When gaseous SiMe3Cl⁺ (doublet, cation of: chlorotrimethylsilane) is calculated with ωB97X-D3(BJ), the maximum C-Si-Cl angle is 115 deg.